DFT results

formula	space group	case	theory	E_vac − E_CBM [eV]
high-temperature clinoenstatite (MgSiO3)	C2/c	(001) surface, 4.9 Å film	PBE+D3	2.5